{"formula": "triclinic Ag2Cd3Hg10Te15", "sg": "No. 1", "case": "close pair", "xc": "r2SCAN meta-GGA", "remark": "doubtful: the reference from which the result counts may be unsound", "pair interaction energy (negative = attractive) [eV]": 0.065}
{"formula": "orthorhombic CNNbW", "sg": "No. 25", "case": "neutral carbon on the nitrogen site (C_N), 32-atom cell, from the pure elements", "xc": "DFT-LDA", "remark": "doubtful: it includes the strain energy of another functional's geometry", "defect formation energy [eV]": 1.82}
{"formula": "beta-N4Si3", "case": "(0001) surface plane, 7.3 Å film", "xc": "PET-OMAD-S (machine-learned potential)", "specific surface energy [J m-2]": 2.83, "experimental value": "N4Si3 (phase not stated): mean surface energy = 1.8 J/m² (clean powder)"}
{"formula": "Sr5Al9", "sg": "R-3m", "case": "neutral Sr vacancy (18-fold site), 28-atom cell", "xc": "DFT (PBE)", "mean outward NN displacement Δr around the defect [Å]": 0.027, "largest atomic shift in the host crystal [Å]": 0.187}
{"formula": "Sc4AsP3", "sg": "Pm-3m", "xc": "DFT (PBEsol)", "ΔE_f [eV atom⁻¹]": -1.52}
{"formula": "orthorhombic NbO4Ti", "sg": "No. 65", "xc": "DFT (PBEsol)", "ΔE_f [eV atom⁻¹]": -2.89}
{"formula": "orthorhombic Pb3S2Se", "sg": "No. 71", "xc": "DFT (PBEsol)", "minimum optical phonon frequency ω_min at the Γ point (imaginary modes negative) [cm-1]": 31.16}
{"formula": "cubic MgO", "sg": "No. 225", "case": "(001) surface plane, 12.6 Å film", "xc": "PBE+D3(BJ)", "EA [eV]": 1.53, "experimental value": "MgO (Fm-3m): electron affinity = 1 eV"}
{"formula": "tetragonal BaPtSi3", "sg": "No. 107", "case": "neutral silicon on the platinum site (Si_Pt), 25-atom cell", "xc": "DFT (PBE)", "mean density of states in a window of roughly ±0.4 eV centred on E_F [states/eV per atom]": 0.270}
{"formula": "rhombohedral RhTi", "sg": "No. 166", "case": "(11-20) surface plane, 8.8 Å film", "xc": "DFT (PBEsol)", "mean density of states in a window of roughly ±0.2 eV centred on E_F [states/eV per atom]": 1.080}
{"formula": "orthorhombic CrN3TiZr", "sg": "No. 44", "xc": "DFT (PBE)", "average volume per atom [A^3/atom]": 10.3}
{"formula": "AlCu", "case": "film, in (001) orientation,, about 13 Å thick (on the ordered crystal's own axes)", "xc": "DFT (PBE)", "mean density of states in a window of roughly ±0.2 eV centred on E_F [states/eV per atom]": 0.257}
{"formula": "Rb2NaCoF6", "sg": "Fm-3m", "case": "(110) surface, 6.1 Å film", "xc": "HSE06 hybrid DFT", "calculated energy gap [eV]": 3.98}
{"formula": "orthorhombic Ge2Si2TiV", "sg": "No. 22", "xc": "DFT (PBE)", "average volume per atom [A^3/atom]": 14.5}
{"formula": "trigonal HfSSe", "sg": "No. 156", "case": "2D sheet, 2 layers", "xc": "PBE+D3(BJ)", "mean distance to the closest neighbouring atom [Å]": 2.582, "vertical distance between the top and bottom atoms [Å]": 8.987, "mean interlayer distance [Å]": 5.953}
{"formula": "wurtzite MgSe", "sg": "No. 186", "case": "(11-20) surface plane, 6.3 Å film", "xc": "PW91", "EA [eV]": 3.22}